compound & symmetry & case & method & remark & net spin moment [μB per atom] & observed \\
\hline
LaCrC$_2$ & Amm2 & at 2 GPa & PBEsol & - & 0.3 & - \\
Co3GaAl2In & C2/m & - & PBEsol & - & 0.1 & - \\
HfZrMoSe$_6$ & R3 & - & LDA & - & 0.0 & - \\
MnAgIn2Te4 & I-42m & -3% biaxial strain in the (001) plane & HSE06 & - & 0.5 & - \\
SrCuMnGe2 & F222 & I-4m2 order & vdW-DF2 & - & 0.6 & - \\
cuprous chromite (CuCrO$_2$) & P6$_3$/mmc & ↑↑↓↓ spin order & WC & - & 0.0 & - \\
BaCaRuInO$_6$ & F-43m & at the lattice parameters of BaCaRuAlO$_6$ & PBEsol & - & 0.3 & - \\
VPt2S6 & R-3 & spins ferromagnetic & HISS & doubtful: the run may have ended in a false, metastable or unconverged electronic or spin state & 0.2 & - \\
Pb4Fe3O8Cl & P4/mmm & at 12 GPa & PBEsol & - & 0.7 & - \\
RaSrCaFeSe$_6$ & F-43m & - & HSE06 & - & 0.4 & - \\
ZnCoSe$_2$ & P-4m2 & - & vdW-DF2 & - & 0.0 & - \\
MnAu$_2$Sn & Fm-3m & - & MS1 & - & 1.1 & - \\
Au$_4$MnTe$_4$ & I-42m & - & r²SCAN & - & 0.4 & - \\
Mo4GaTe4Se4 & F-43m & +1.5% biaxial strain in the (001) plane, other dimensions held & HSE06 & - & 0.1 & - \\
Mn$_4$Pt$_2$Pd$_2$CoNi$_3$ & I4mm & - & LDA & - & 1.4 & - \\
FeCo$_7$ & P-6m2 & - & AM05 & - & 1.7 & - \\
CsTiI3 & P63/mmc & +1% biaxial strain in the (10-10) plane & PBEsol & - & 0.3 & - \\
NiAs-type CrTe & P63/mmc & - & vdW-DF-cx & - & 2.0 & saturation moment per atom = 1.25 μB \\
VPd5As & P4/mmm & - & HSE06 & doubtful: the cell isn't fully relaxed & 0.3 & - \\
Nb$_3$CrN$_3$ & Immm & - & r²SCAN & - & 0.2 & - \\
ZrVS2Se2 & P-3m1 & +2% biaxial strain in the (0001) plane, other dimensions held & rev-vdW-DF2 & - & 0.2 & - \\
HoPo & I4/mmm & - & PBEsol+SOC & - & 0.0 & - \\
CaMnSb$_2$ & P4/nmm & +3% (001) biaxial strain & LDA & - & 0.0 & - \\
VMo3Se7Te & P3m1 & - & r2SCAN+D3(BJ) & - & 0.1 & - \\